Calculated properties

We ran r²SCAN + spin-orbit coupling on the Co-Ni-In compound Co4NiIn5 [P4/mmm] and found that its Ni orbital moment for magnetization along the a axis is 0.008 Bohr magnetons and its orbital moment μ_L of Ni for spins parallel to the c axis is -0.001 Bohr magnetons.
We ran DFT-r2SCAN on the Nb-Mn-Ga compound Nb6MnGa [Pm-3] and found that its number of electrons in occupied 4p states per Ga atom is 2.4 and its normalized first moment of the occupied Ga 4p projected density of states about E_F is -2.77 eV.
When barium copper osmium oxide (Ba2CuOsO6) [I4/mmm] is calculated with DFT-HSE06, the calculated smallest direct gap is 0.86 eV.
We ran DFT-HSE06 on iridium niobium sulfide (IrNb3S6) [P6322] and found that its calculated band gap with SOC is 0.00 eV.